When Ga₂In₄P₃As₃ (P3m1) is calculated with PBEsol, the Voigt–Reuss–Hill shear modulus is 31.95 GPa, the Hill-averaged Young's modulus is 82.12 GPa, the elastic constant C11 is 110.8 GPa, the elastic constant C12 is 42.74 GPa, the elastic constant C13 is 35.47 GPa and the elastic constant C33 is 124.2 GPa.
When WZrO₄ (Pc) is calculated with PET-OMat-S (machine-learned potential), the Voigt–Reuss–Hill shear modulus is 94.98 GPa, the Hill-averaged Young's modulus is 248.0 GPa, the Poisson's ratio from the Hill-averaged bulk and shear moduli is 0.305, the isotropic aggregate VP is 6.536 km/s, the transverse sound velocity vt of the polycrystalline aggregate is 3.460 km/s and the Debye temperature from elastic constants is 505.4 K.
We ran AM05 on Hg₃Se₂Te (Imm2) and found that its Voigt–Reuss–Hill shear modulus is 15.07 GPa, its Hill-averaged Young's modulus is 40.64 GPa, its Poisson's ratio from the Hill-averaged bulk and shear moduli is 0.348, its isotropic aggregate VP is 2.866 km/s, its transverse sound velocity vt of the polycrystalline aggregate is 1.383 km/s and its Debye temperature from elastic constants is 147.1 K.
When Au₆PdIn (I4/mmm) is calculated with PET-OMat-S (machine-learned potential), the Voigt–Reuss–Hill shear modulus is 16.83 GPa, the Hill-averaged Young's modulus is 48.33 GPa, the elastic constant C11 is 140.9 GPa, the elastic constant C12 is 125.0 GPa, the elastic constant C13 is 116.0 GPa and the elastic constant C33 is 136.9 GPa.
Experiment gives BN (cubic (c-BN), F-43m) a shear modulus of 405 GPa. Experiment gives BN (hexagonal, P63/mmc) a Young's modulus of 85.495 GPa (ceramic, 298 K, hot-pressed, parallel to pressing). When wurtzite boron nitride is calculated with PET-OMAD-S (machine-learned potential), the Voigt–Reuss–Hill shear modulus is 360.9 GPa, the Hill-averaged Young's modulus is 814.5 GPa, the elastic constant C11 is 881.0 GPa, the elastic constant C12 is 164.2 GPa, the elastic constant C13 is 47.62 GPa and the elastic constant C33 is 1008 GPa.
We ran EAM (force field) on Ag₄Pt₃Pd₂ (Fmm2) and found that its Voigt–Reuss–Hill shear modulus is 49.14 GPa, its Hill-averaged Young's modulus is 134.3 GPa, its highest phonon frequency at q = 0 for the cell used in the calculation is 185.8 cm⁻¹, its mixing enthalpy with respect to I4/mmm Pd₅Ag₄ and I4/mmm Pt₅Ag₄ is 36.15 meV/atom, its Poisson's ratio from the Hill-averaged bulk and shear moduli is 0.366 and its isotropic aggregate VP is 3.967 km/s.
We ran PBEsol on Mg₃Rb₂GeP₄ (C222) and found that its Voigt–Reuss–Hill shear modulus is 16.42 GPa, its Hill-averaged Young's modulus is 40.81 GPa, its Poisson's ratio from the Hill-averaged bulk and shear moduli is 0.243, its isotropic aggregate VP is 4.067 km/s, its transverse sound velocity vt of the polycrystalline aggregate is 2.370 km/s and its Debye temperature from elastic constants is 267.6 K.
We ran PET-OMat-S (machine-learned potential) on Pt₃YP (P4mm) and found that its Voigt–Reuss–Hill shear modulus is 59.18 GPa, its Hill-averaged Young's modulus is 158.0 GPa, its elastic constant C11 is 214.2 GPa, its elastic constant C12 is 114.0 GPa, its elastic constant C13 is 130.8 GPa and its elastic constant C33 is 269.0 GPa.